hybrid DFT (HSE06) run on cesium tetrathioarsenate (Pnma), S_i defect (remark: further charges may be stable) finished: (2+/0) CTL above the VBM = 0.54 eV, (2+/0) CTL below the CBM = 2.93 eV, (0/2-) CTL above the VBM = 3.23 eV, (0/2-) CTL below the CBM = 0.25 eV